ωB97M-V/SMD//B3LYP-D4 predicts that the second transition state in the aqueous cleavage of the Si-O bond of Si(NH2)(OH)2-OSiH3 (a cluster model of silicon oxynitride) by F⁻ (3 further explicit waters, etchant at 1 mol/L, associative path; at this point: Si-O breaks) has a Wiberg bond order (WBO) of the silicon–oxygen bond to the leaving group of 0.14, an intrinsic atomic orbital (IAO) charge on the Si center of 1.92 e and an IAO atomic charge on the departing O atom of -1.06 e. r²SCAN on r²SCAN+rVV10 geometries predicts that a C atom (bonded to 2 F and C) of intact adsorbed hexafluorobutadiene on hydroxylated monoclinic HfO2(-111), with 2.3 terminal OH and 2.3 bridging OH per nm² (coverage 0.76 per nm²) (remark: a bond of the surface opens) has a C Bader charge (ground state) of 0.96 e, a Bader charge on core-ionised C, counting the hole's positive charge of 0.24 e and an increase in the adsorbate's Bader electron population with the core hole (an overestimate of the charge transfer) of 0.19. GGA-PBEsol gives ZB Al₀.₇₅Sc₀.₂₅N containing 8.33% gadolinium (cation basis) (zero stress, one Al₃₂Sc₁₂Gd₄N₄₈ special quasirandom structure (SQS)) (remark: not checked against measurements) a unit-cell parameter a of 4.567 angstrom. r²SCAN-D4//ωB97X-D3(BJ) predicts that the gas-phase dissociative electron attachment e⁻ + Sn(iPr) → Sn⁻ + iPr (remark: not checked against measurements) has a reaction threshold energy from thermochemistry at 0 K of 0.31 eV. RPBE on rescaled r²SCAN geometries gives the Si-F complex (substitutional Si and off-center substitutional F on two Al sites) in aluminum (#225) (108-site supercell, pair separation 4.48 Å, lattice-site separation 4.88 Å, 1 common host neighbor, F coordinated by 3 Al) (remark: the same calculation in r2SCAN missed its lab check on indium's pairs in Cu and Ag; takes r2SCAN's k-mesh correction, which is too large for this functional; may include binding to the vacancy beside F) a pair binding energy (positive when binding is favorable) of 0.020 eV. RPBE//rev-vdW-DF2 predicts that Al(CH₃)BrCl* dissociation to Al(CH₃)Br* + Cl* on the (110) face of the γ phase of TiAl, Al-terminated (remark: this method puts whole depositions too far uphill) has a reaction energy relative to isolated adsorbed species, without coadsorbate interactions of 0.13 eV. HSE06 on r²SCAN geometries gives an O atom (neighbours Ga at 1.87 Å (which has 3 O), Zn at 1.97 Å (4 O), Zn at 2.01 Å (4 O), In at 2.44 Å (6 O); 2.86 Å from the defect) at an O vacancy (charge +1; the missing O was bonded to 1 In, 1 Ga and 1 Zn; nearest metals Ga at 1.7 Å, In at 2.3 Å, Zn at 2.4 Å, In at 2.9 Å and Zn at 3.2 Å) in a-InGaZnO (In:Ga:Zn = 4:2:3) (remark: not checked against measurements; a learned potential made the glass; it may ionize in a larger cell; this form is never the stable one in HSE06) an isotropic hyperfine interaction constant of the ¹⁷O nucleus of -43.2 MHz, a ¹⁷O hyperfine coupling A_xx (smallest-magnitude principal value) of -33.0 MHz, a principal ¹⁷O hyperfine coupling constant of intermediate magnitude of -33.5 MHz and a ¹⁷O hyperfine tensor eigenvalue of greatest magnitude of -63.2 MHz. ωB97M-V//ωB97X-D3(BJ) predicts that the gas-phase dissociation TeCl(NH2)⁻ → Te(NH2)⁻ + Cl (remark: not checked against measurements) has a ΔE of dissociation at 0 K of 2.70 eV. scalar-relativistic MP2 predicts that a neutral Co atom interacting with a neutral Pt atom in vacuum (lowest state found, E(AB) − E(A) − E(B)) (remark: not checked against measurements; lacks spin-orbit coupling, which matters here; less sure, as one determinant describes the pair poorly) has a potential energy of interaction with the atoms 1.5 Å apart of 10.82 eV, a potential energy of interaction with the atoms 1.6 Å apart of 5.402 eV, a potential energy of interaction with the atoms 1.8 Å apart of 0.303 eV and a potential energy of interaction with the atoms 2 Å apart of -1.779 eV. r²SCAN+rVV10 predicts that charge-compensated Gd/Sc co-doped polar orthorhombic HfO₂ (Pca2_1) with Gd on 6.25% and Sc on 6.25% of cation sites and vacancies on 3.12% of O sites (fully relaxed, one Hf₂₈Gd₂Sc₂O₆₂ SQS, uniform switching through the tetragonal P4_2/nmc structure) has an average anion displacement relative to the cations of 0.495 angstrom and a path-averaged effective charge of an anion of -1.96 e. r²SCAN+rVV10 + harmonic transition-state theory on rescaled r²SCAN geometries and vibrations predicts that interstitial argon (Arᵢ) diffusion in titanium mononitride (#225) (at rest Ar takes a site of N and pushes that atom out, under 1 bar of Ar, as if the solution stayed dilute and no compound formed) (remark: not checked against measurements; the small cell strains the interstitial, raising its energy; the small cell strains the saddle, raising its energy) has a log10 permeability in atoms/(m·s) at 100 °C of -205.7, a log10 permeability in atoms/(m·s) at 400 °C of -107.3 and a log10 permeability in atoms/(m·s) at 800 °C of -61.6. transition-state theory on ωB97M-V//r²SCAN+rVV10 predicts that the reaction Mo(cht)(CO)2* + H2 → Mo(cht)(CO)2(H2) (which leaves the surface) on amorphous Si₃N₄ (4.3 NH₂/nm², 4.3 NH/nm²) after the reaction Mo(cht)(CO)₃ → Mo(cht)(CO)₂* + CO (1.16 nm² supercell, gas pressure 10 Pa) (remark: not checked against measurements; a lower path may exist; its edge-sharing tetrahedra may be unusually reactive; one patch of a glass that a learned potential made; the slab has a lower form) has an Arrhenius activation energy of the reaction from the adsorbed state at 250 °C of 0.98 eV, a log10[k(250 °C)/s⁻¹] for the adsorbed precursor state reacting of 2.6, a log10(k_rev/s⁻¹) at 250 °C of 8.8 and a log10 of the fraction of impinging molecules that react at 250 °C of -10.5. HSE06 ΔSCF on r²SCAN+rVV10 geometries predicts that an Ir atom (bonded to 9 C) of gaseous (1,3-cyclohexadiene)(methylcyclopentadienyl)iridium (Ir(MeCp)(chd)) (molecule in isolation) (remark: its lab check passed, but lacked some of these elements; less sure for a transition metal in a compound) has a core-level Ir 4f7/2 binding-energy shift (relative to Ir bonded to 6 O in gaseous Ir(acac)3) of -0.94 eV. RPBE gives a lone Rh adatom on an Ir-doped Rh(111) surface (1/4 of top-layer sites substituted) (remark: not checked against measurements; the added element's arrangement is assumed) an E_a for hopping along the fast-diffusion direction of 0.419 eV. r²SCAN+rVV10 predicts that a C atom (bonded to 2 H, C and Al; one of 3 alike) of intact adsorbed AlEt3 on 4H-SiC(0001) surface with one OH bonded to each topmost Si atom (adsorption density 1.02 nm⁻²) (remark: an idealized termination) has a d(C–H) of 1.10 angstrom, a C-C bond distance of 1.54 angstrom, a d(C–Al) of 1.99 angstrom and a height relative to the topmost heavy atom of the surface before adsorption of 2.7 angstrom. r²SCAN+rVV10 predicts that the ligand transfer F* + Si(CH3)4 → CH3* + SiF(CH3)3, which hands CH3 to the added Hf atom (originally bonded to 6 F) on HfF₄ (100) with one HfF₄ unit added (surface unit cell of 1.52 nm²) (remark: this method missed its lab check on barriers) has an activation energy from the adsorbed state of 1.47 eV, a TS energy relative to separated reactants of 1.01 eV, an E_a,rev (from the adsorbed products) of 1.29 eV and a highest overall barrier between any state and a later state, with the desorption step counted of 1.47 eV. HSE06 ΔSCF on r²SCAN+rVV10 geometries gives an In atom (bonded to 3 C, and to Si of the surface) of intact adsorbed InMe3 on bare Si(100), with buckled dimers (p(2×2)) (coverage 0.85 per nm²) (remark: not checked against measurements; at best metastable, as a reacted form is lower) a BE(In 3d5/2) − BE(In 3d5/2, In bonded to 3 C in gaseous InMe3) of -2.83 eV. ωB97M-V/SMD//B3LYP-D4 with no outer waters predicts that [Ge(H₃SiO₄)(OH)₃] in aqueous solution (tetrahedral, singlet, ligand bound by 1 O, protonated at O ×3; ligand, in any protonation state: silicate) has a Wiberg bond order between germanium and the coordinating oxygen of the ligand of 0.73, a lowest Ge–hydroxide bond order (Wiberg) of 0.77 and a highest WBI among the Ge–OH bonds of 0.79. r²SCAN+rVV10//rev-vdW-DF2 gives the reaction CH2CHC* → CHCHC* + H* on N-terminated ε-TaN(10-11) (remark: not checked against measurements) a reaction energy relative to isolated adsorbed species, without coadsorbate interactions of -0.23 eV. harmonic transition-state theory on RPBE//rev-vdW-DF2 predicts that the bond scission of adsorbed CH₃NC(CH₃)NCH₂ that gives CH₃NC(CH₃)NCH* and H* on ruthenium (101̄5) has a log10 of the forward rate coefficient in s⁻¹ at 200 °C of 0.7, a log10 of the forward rate coefficient in s⁻¹ at 300 °C of 2.8, a log10 of the forward rate coefficient in s⁻¹ at 400 °C of 4.2, a log10 k_b (s⁻¹ per site, unit coverages) at 300 °C of 5.7 and a reactive sticking coefficient at 300 °C (log10) of 0.0. optB88-vdW//rev-vdW-DF2 gives Ni(CH₂CHCH)* on Ni(111) (remark: the same calculation in rev-vdW-DF2 missed its lab check) a formation energy referenced to solid Ni and gas-phase CH₄ and H₂ of 3.61 eV. scalar-relativistic r²SCAN gives a neutral B atom interacting with a neutral Sc atom in vacuum (lowest unrestricted SCF solution located) a N_α − N_β at R = 1.4 Å of 0.00, a N_α − N_β at R = 1.5 Å of 0.00, a N_α − N_β at R = 1.6 Å of 0.00 and a N_α − N_β at R = 1.8 Å of 4. RPBE on r²SCAN+rVV10 geometries predicts that a polar o-phase (Pca21) HfO₂ (001) layer between two grounded Ni-terminated NiSi₂ (001) contacts (film thickness 8 cation planes, fluorite-structured NiSi₂ strained in-plane to match the film, atomically sharp interfaces, single-domain state, P measured from cubic fluorite) (remark: not checked against measurements; the electrode is strained by up to 6.7%) has an out-of-plane electric field E_z inside the film (negative if antiparallel to P) of 0.8 MV/cm. rev-vdW-DF2//r²SCAN+rVV10 predicts that the reaction Mo(cht)(CO)3 → Mo(cht)(CO)2* + CO* (Mo(cht)(CO)3 = tricarbonyl(cycloheptatriene)molybdenum) at a full inhibitor layer of aniline (bound by aniline → C6H6N* + ½ H2; 2.6 per nm²) on bare Mo(110) (1.54 nm² cell) (remark: not checked against measurements; a higher saddle may lie on the way; from a constrained structure, not a true saddle; its electronic state is in doubt) has an activation barrier from the adsorbed state of 2.02 eV.